Calculated properties

| compound | space group | case | method | remark | result |
|---|---|---|---|---|---|
| CuBa2O3 | Immm | Hf atom occupying a Cu lattice site, site fraction 1/5 | HSE06 | - | substitution energy -6.50 eV |
| Ru4VGe3 | I4/mmm | (100) face, 6.3 Å slab | r2SCAN | - | γ_surf 1.46 J/m^2 |
| MgHgS2 | Pmc21 | (110) surface, 10.6 Å film | PBEsol+D3 | - | computed min. direct gap 1.623 eV |
| Cu3Mg2Ge | P6_3/mmc | Li atom occupying a Mg lattice site, site fraction 1/12 | SCAN+rVV10 | doubtful: it includes the strain energy of another functional's geometry | substitution energy 0.03 eV |